{"compound": "amorphous gallium-zinc oxide (5:1 Ga:Zn)", "system": "O atom (bonded to 3 Ga; to 3 Ga and 1 Zn without the defect; 3.09 Å from the defect) at an O vacancy (charge +2; the missing O was bonded to 2 Ga and 1 Zn; nearest metals Zn at 2.2 Å, Ga at 2.4 Å, Ga at 2.9 Å, Zn at 3.3 Å and Ga at 3.3 Å)", "method": "DFT-r2SCAN", "remark": "such values missed their lab check; a learned potential made the glass; includes a lasting rearrangement of the glass", "¹⁷O NMR quadrupolar coupling parameter C_Q [MHz]": 4.26, "quadrupolar asymmetry": 0.33}
{"compound": "amorphous indium-zinc oxide (5:1 In:Zn)", "system": "O atom (bonded to 1 In and 3 Zn at 2.02 to 2.10 Å), melt-quench model no. 3, without defects", "method": "LAK on r2SCAN geometries", "remark": "such values missed their lab check; a learned potential made the glass", "¹⁷O NMR quadrupolar coupling parameter C_Q [MHz]": -2.69}
{"compound": "amorphous In-Ga-Zn oxide (In:Ga:Zn = 5:1:6)", "system": "O atom (bonded to 3 In and 1 Ga; 2.61 Å from the defect) at an O vacancy holding one H (charge -1; as H on metal; the missing O was bonded to 2 In and 1 Ga; nearest metals Ga at 1.6 Å, In at 1.7 Å, In at 2.4 Å, Zn at 3.3 Å and Zn at 3.7 Å)", "method": "LAK on r2SCAN geometries", "remark": "such values missed their lab check; a learned potential made the glass; it may ionize in a larger cell; metals trap two of the electrons, and in HSE06 such forms are almost never as stable as charge +1", "¹⁷O NMR quadrupolar coupling parameter C_Q [MHz]": -3.36}
{"compound": "amorphous InGaZnO_x (In/Ga/Zn molar ratio 2/1/1)", "system": "O atom (bonded to 3 In; 3.44 Å from the defect) at an O vacancy with one H 2.3 Å away (charge -1; as H on metal; the missing O was bonded to 1 In, 1 Ga and 1 Zn; the metals nearest to the vacant site are Ga at 1.6 Å, In at 1.8 Å, Zn at 2.6 Å, Zn at 2.9 Å and Ga at 3.4 Å)", "method": "HSE06 on r2SCAN geometries", "remark": "such values missed their lab check; a learned potential made the glass; metals trap two of the electrons, and in HSE06 such forms are almost never as stable as charge +1", "¹⁷O NMR quadrupolar coupling parameter C_Q [MHz]": 4.13}
{"compound": "amorphous Ga-Zn oxide (Ga:Zn = 1:1)", "system": "O atom (bonded to 1 Ga and 2 Zn; 2.36 Å from the defect) at interstitial H (charge -1; as a hydroxyl; nearest metals Zn at 2.4 Å, Zn at 2.4 Å, Zn at 2.6 Å, Zn at 2.7 Å and Zn at 3.2 Å)", "method": "DFT-r2SCAN", "remark": "such values missed their lab check; a learned potential made the glass; metals trap two of the electrons; includes a lasting rearrangement of the glass", "¹⁷O NMR quadrupolar coupling parameter C_Q [MHz]": 4.57, "quadrupolar asymmetry": 0.64}
{"compound": "amorphous indium-gallium oxide (2:1 In:Ga)", "system": "O atom (bonded to 3 In; 3.73 Å from the defect) at interstitial H (charge +1; as a hydroxyl; nearest metals In at 2.3 Å, In at 2.5 Å, In at 2.8 Å, In at 2.8 Å and In at 2.8 Å)", "method": "LAK on r2SCAN geometries", "remark": "such values missed their lab check; a learned potential made the glass; the sign means little, as η is near 1", "¹⁷O NMR quadrupolar coupling parameter C_Q [MHz]": 4.15}
{"compound": "amorphous indium-zinc oxide (1:2 In:Zn)", "system": "O atom (bonded to 2 In and 2 Zn; 2.91 Å from the defect) at interstitial H (charge -1; as a hydroxyl; nearest metals Zn at 2.2 Å, Zn at 2.2 Å, Zn at 2.6 Å, In at 2.7 Å and In at 2.9 Å)", "method": "DFT-r2SCAN", "remark": "such values missed their lab check; a learned potential made the glass; it may ionize in a larger cell; metals trap two of the electrons, and in HSE06 such forms are almost never as stable as charge +1", "¹⁷O NMR quadrupolar coupling parameter C_Q [MHz]": -1.80, "quadrupolar asymmetry": 0.15}
{"compound": "amorphous InGaZnO_x (In/Ga/Zn molar ratio 4/2/3)", "system": "O atom (neighbours Ga at 1.79 Å (which has 4 O), Zn at 1.90 Å (4 O), Zn at 1.90 Å (4 O); 3.62 Å from the defect) at an O vacancy holding one H (charge -1; as H on metal; the missing O was bonded to 1 In, 1 Ga and 1 Zn; nearest metals Ga at 1.8 Å, Zn at 2.5 Å, In at 2.6 Å, Zn at 3.0 Å and In at 3.5 Å)", "method": "DFT-r2SCAN", "remark": "such values missed their lab check; a learned potential made the glass; it may ionize in a larger cell; metals trap two of the electrons, and in HSE06 such forms are almost never as stable as charge +1", "¹⁷O NMR quadrupolar coupling parameter C_Q [MHz]": 4.08, "quadrupolar asymmetry": 0.42}
{"compound": "amorphous In-Ga-Zn oxide (In:Ga:Zn = 1:4:1)", "system": "O atom (bonded to 2 Ga and 2 Zn; 3.49 Å from the defect) at an O vacancy with one H 3.1 Å away (charge -1; as H on metal; the missing O was bonded to 3 Ga; the metals nearest to the vacant site are Ga at 1.6 Å, Ga at 2.3 Å, Ga at 2.6 Å, Ga at 3.0 Å and Zn at 3.2 Å)", "method": "HSE06 on r2SCAN geometries", "remark": "such values missed their lab check; a learned potential made the glass; it may ionize in a larger cell; metals trap two of the electrons, and in HSE06 such forms are almost never as stable as charge +1; includes a lasting rearrangement of the glass", "¹⁷O NMR quadrupolar coupling parameter C_Q [MHz]": 2.75}
{"compound": "amorphous InGaZnO_x (In/Ga/Zn molar ratio 2/3/1)", "system": "O atom (bonded to 2 In, 1 Ga and 1 Zn at 1.89 to 2.32 Å), melt-quench model no. 7, without defects", "method": "LAK on r2SCAN geometries", "remark": "such values missed their lab check; a learned potential made the glass", "¹⁷O NMR quadrupolar coupling parameter C_Q [MHz]": 3.19}
{"compound": "amorphous indium-gallium oxide (1:5 In:Ga)", "system": "O atom (bonded to 1 In and 2 Ga; 1.74 Å from the defect) at interstitial H (charge -1; as a hydroxyl; nearest metals In at 2.5 Å, Ga at 2.6 Å, Ga at 2.6 Å, In at 3.0 Å and Ga at 3.2 Å)", "method": "LAK on r2SCAN geometries", "remark": "such values missed their lab check; a learned potential made the glass; metals trap two of the electrons, and in HSE06 such forms are almost never as stable as charge +1", "¹⁷O NMR quadrupolar coupling parameter C_Q [MHz]": 3.66}
{"compound": "amorphous InGaZnO_x (In/Ga/Zn molar ratio 3/1/1)", "system": "O atom (bonded to 3 In; 3.30 Å from the defect) at an O vacancy (charge 0; the missing O was bonded to 1 In and 2 Ga; nearest metals In at 1.4 Å, Ga at 1.8 Å, Ga at 2.3 Å, In at 3.5 Å and In at 3.5 Å)", "method": "DFT-r2SCAN", "remark": "such values missed their lab check; a learned potential made the glass; it may ionize in a larger cell", "¹⁷O NMR quadrupolar coupling parameter C_Q [MHz]": 3.66, "quadrupolar asymmetry": 0.51}